Calculations on a C atom (bonded to H and 2 C, and to Hf of the surface; one of 3 alike) of intact adsorbed MgCp2 on clean monoclinic HfO₂(1̄11) slab (at a coverage of 0.76/nm²) with PBEsol ΔSCF on r2SCAN+rVV10 geometries (remark: not checked against measurements; partly dissociated, with a bond stretched by over 18%) yield a ΔBE(C 1s) vs. C bonded to H, 2 C and Mg in MgCp2(g) of -0.86 eV. Calculations on a C atom (in C2H6GaO3; bonded to 3 H and O) of the adsorbed product of the step O-GaMe2* + O3 → O-GaMe(OOOMe)* (earlier: GaMe3 binds at O-H and loses Me as CH4) on (101) surface of α-cristobalite SiO₂ with a single-silanol density of 4.9 nm⁻² (at a coverage of 0.61/nm²) with PBEsol ΔSCF on r2SCAN+rVV10 geometries (remark: not checked against measurements; the product may have lower forms) yield a ΔE_B(C 1s) relative to gas-phase TMGa (C bound to 3 H and Ga) of 1.77 eV. Calculations on a C atom (in C9H21O3Ti; bonded to H, O and 2 C; one of 3 alike) of the adsorbed product of the step O-H* + Ti(OiPr)4 → O-Ti(OiPr)3* + iPrOH on hydroxylated m-ZrO₂(001) at a bridging OH coverage of 7.5 nm⁻² (at a coverage of 0.93/nm²) with HSE06 ΔSCF on r2SCAN+rVV10 geometries (remark: not checked against measurements; the product may have lower forms) yield a core-level C 1s binding-energy shift (relative to C bonded to H, O and 2 C in gaseous Ti(OiPr)4) of -0.41 eV. Calculations on a C atom (bonded to 2 H, C and Zn) of intact adsorbed ZnEt2 on ZnO(0001) (wurtzite, hydroxylated, 5.6 bridging OH/nm²) (at a coverage of 0.92/nm²) with PBEsol ΔSCF on r2SCAN+rVV10 geometries (remark: not checked against measurements; the slab has an unscreened polarization field; at best metastable, as a reacted form is lower; a bond of the surface opens) yield a carbon 1s core-level binding energy shift relative to C with 2 H, C and Zn neighbours in gaseous diethylzinc of -2.30 eV.